First-principles data

V4AlB5 (Amm2); PET-MAD-S 1.6 (machine-learned potential) (remark: doubtful: the cell and its end members may not have kept one structure); V$_{2}$B$_{3}$–V$_{2}$Al$_{3}$ mixing energy (Cmcm endmembers as reference) 75.95 meV atom⁻¹
TaRuGe (P$\bar{6}$m2); GAM; elastic stiffness constant C$_{13}$ 82.90 GPa; elastic stiffness constant C$_{33}$ 453.8 GPa; elastic stiffness constant C$_{44}$ 85.20 GPa; ν$_{VRH}$ 0.280; polycrystalline P-wave velocity 5.417 km s⁻¹; speed of sound (shear waves, polycrystal) 2.994 km s⁻¹
ZrPd$_{2}$Au (I4/mmm); r²SCAN; volume per atom 16.7 A^3/atom
FePd3 (I4/mmm), neutral Fe vacancy, 32-atom cell, Fe-rich; PBEsol; formation energy 1.87 eV